Calculated properties

Compound & Space group & Functional & Energy of mixing from Pb2TeS and Pb2SeS in the R-3m structure [meV/atom] \\
\hline
Pb$_6$TeSe$_2$S$_3$ & C2/m, No. 12 & DFT (PBEsol) & 6.934 \\